## trigonal BaO6PdSb [P312]
DFT (r2SCAN) results
energy of formation: -1.5 eV/atom

## cubic Ca2MnO6Zr [Fm-3m]
DFT (PBEsol) results
remark: not the ground state
bulk modulus: 184 GPa

## rhombohedral AsTeY2 [R3m]
DFT (PBEsol) results
elastic constant C13: 49.46 GPa
elastic constant C33: 139.8 GPa
elastic constant C44: 59.29 GPa
Drude plasma energy (mean over directions): 2.985 eV
Drude plasma energy (in the basal plane): 3.533 eV
Drude plasma energy (along c): 1.329 eV

## hexagonal AlGaZn3 [P63mc]
DFT-LDA results
remark: doubtful: the k-mesh, or the interpolation on it, may be too coarse
density of states within about 0.2 eV of the Fermi level: 0.225 states/eV per atom

## cubic Ag3Te4V [P-43m], -2% biaxial strain in the (110) plane
DFT (r2SCAN) results
theoretical band gap: 0.6 eV

## trigonal As2Ca2Sr [P-3m1], +1.2% biaxial strain in the (0001) plane
hybrid DFT (HSE06) results
theoretical smallest direct gap: 2.259 eV

## monoclinic Cs2I5In2K [C2/m]
DFT (PBEsol) results
mean distance from Cs to its 6 nearest neighbours: 3.752 Å
mean distance from K to its 6 nearest neighbours: 3.525 Å

## WC-type ZrS [P-6m2]
DFT (PBEsol) results
density of states within about 0.2 eV of the Fermi level: 0.126 states/eV per atom

## orthorhombic O4PtSr2 [Cmmm], on the lattice of Ca2PtO4
evGW0@r²SCAN results
theoretical smallest direct gap: 3.646 eV

## tetragonal Li4SSe [P4/mmm]
DFT-LDA results
volume: 16 Å³/atom

## tetragonal BrINa4O [I4mm]
DFT (PBEsol) results
lowest optical phonon at the zone centre (negative if imaginary): 57.00 cm⁻¹
mean electronic relative permittivity: 3.311
long-wavelength refractive index (mean over directions): 1.820
birefringence (extraordinary less ordinary index): -0.007

## paraelectric barium aluminum oxide, +0.75% uniaxial strain along [1-100]
PET-MAD-S 1.6+D3(BJ) (machine-learned potential) results
remark: without LO-TO splitting
top optical phonon: 970 cm-1